Calculated properties

PBEsol gives Al3GaIn2N6 (space group Cm, no. 8) (-0.75% biaxial strain in the (001) plane) a maximum distance from N to its first-shell neighbors of 2.159 Å and a strain component in the direction normal to (001) of 0.634 %.

rev-vdW-DF2 gives AlBN2 (space group Amm2, no. 38) (at 1 GPa) a maximum distance from N to its first-shell neighbors of 1.704 Å and a ΔV/V of -2.396 %.

rev-vdW-DF2 gives BN (space group Fmm2) (-1% uniaxial strain along [001]) a maximum distance from N to its first-shell neighbors of 1.447 Å and a mean transverse strain ε_trans of 0.003 %.